tetragonal LaNi₂Si₂ in No. 139, pair of Ni_Si and Si_Ni antisite defects, charge: 0 / r2SCAN meta-GGA / energy to exchange two nearby atoms: 1.59 eV
orthorhombic Sm₃Ir₂Si₂ in No. 63, pair of Ir_Si and Si_Ir antisite defects, charge: 0 / r2SCAN meta-GGA / energy to exchange two nearby atoms: 1.39 eV
Hf4TiN4 in I4/m, Hf and Ti on each other's sites, charge: 0 / r2SCAN meta-GGA / energy to exchange two nearby atoms: 0.11 eV
HfTiO4 in P1, Hf and Ti on each other's sites, charge: 0 / r2SCAN meta-GGA / energy to exchange two nearby atoms: -0.12 eV